First-principles data

## C1 Mg1 N2(10-10) surface [R-3m], 4.7 Å thick film
DFT (PBEsol) results
EA: 3.7 eV

## Ca1 I4 Li2(010) surface [C2/m], 11.4 Å thick film
DFT (PBEsol) results
EA: 2.7 eV

## Ge1 Mg2 O4(010) surface [Pbam], 13.5 Å thick film
HISS results
EA: 2.1 eV

## B1 Ga2 P3(11-20) surface [P3m1], 5.4 Å thick film
HSE06 hybrid DFT results
EA: 5.1 eV